First-principles data

compound	symmetry	case	theory	remark	result
carbon	Fd3̄m	substitutional As dopant	HSE06	shallow levels aren't counted	maximum stable defect charge q 1 e; lowest stable q 0 e
Pd2ZrGa	Fm-3m	(100) surface, ending in half a plane of Pd over ZrGa	r²SCAN	-	vacuum work function 4.22 eV
Cd₂GeSiAs₄	I4̄	O at the As position	r²SCAN+rVV10 with HSE06 band edges	-	unpaired electron number in the q = +1 state 0.00; unpaired electron number in the q = 0 state 1; unpaired electron number in the q = -1 state 0.00
Ca₂GeSiN₄	I4̄	missing Ca atom, site 2c at 0 0.5 0.25	r²SCAN with HSE06 band edges	-	ZPL (e⁻ capture at q = -1) 3.96 eV; E_rel (e⁻ capture at q = -1) 0.77 eV; average phonon energy for electron capture in charge state -1 64 meV; lower-bound Huang-Rhys factor for capture of an electron by the defect with charge -1 12.0; classical CC-diagram barrier to nonradiative electron trapping by a defect of charge -1 3.32 eV; PL peak position for radiative electron capture by the -1 charge state 3.19 eV
Y₅ScN₆ (yttrium scandium nitride)	C2/m	Co at the Sc position	r²SCAN with HSE06 band edges	further charges may be stable	ZPL for capture of a valence-band hole (initial charge state -1) 0.63 eV; E_rel (h⁺ capture at q = -1) 0.49 eV; average phonon energy for hole capture in charge state -1 38 meV; Huang–Rhys factor (lower bound) for hole capture in the -1 charge state 13.0; classical activation barrier to radiationless hole capture at a centre of charge -1 0.01 eV
manganese phosphorus trisulfide	C2/m	(011) face, top layer half a layer of S, then half a layer of S, MnP, half a layer of S and 2 S, from the bulk band edges	HSE06	-	CBM depth below vacuum 3.54 eV
CrPd₅As (chromium palladium arsenide)	P4/mmm	(001) face, top layer 2 Pd, then CrPd	r²SCAN	-	vacuum work function 4.88 eV
o-hafnia	Pca2₁	Zr-O pair (Zr(Hf)–Oᵢ)	r²SCAN	-	pairing energy ((Zr(Hf)-Oᵢ)⁰ formed from Zr(Hf)⁰ + Oᵢ⁰, positive means attraction) 0.02 eV; pairing energy ((Zr(Hf)-Oᵢ)⁻² formed from Zr(Hf)⁰ + Oᵢ⁻², positive means attraction) 0.06 eV